Simulation summary

Within r2SCAN meta-GGA, Cs₃P₂Br₉ (P3̄m1) is found to have a theoretical band-gap energy of 1.87 eV.
Within DFT (PBE), the (112̄0) surface plane of ordered Ga₀.₂Al₀.₈As₀.₆Sb₀.₄ (R3m) (8.4 Å thick film) is found to have a surface formation energy of 0.54 J/m^2.